Computed values

1. wurtzite AlN with Ca on 8.33% of the cation sites and Si on 8.33% of the cation sites, (0001) film at +3% biaxial strain, one quasi-random Al40Ca4Si4N48 cell, single domain: r²SCAN+rVV10 clamped-ion piezoelectric stress constant e33 -0.29 C/m², piezoelectric tensor component e33, internal-displacement contribution 2.40 C/m², clamped-ion elastic stiffness constant c33 401 GPa
2. gas-phase dissociative ionization e⁻ + SiF3(NHtBu) → SiF3⁺ + NHtBu + 2 e⁻: B2GP-PLYP-D3(BJ)//ωB97X-D3(BJ) (remark: not checked against measurements) reaction threshold energy from thermochemistry at 0 K 13.96 eV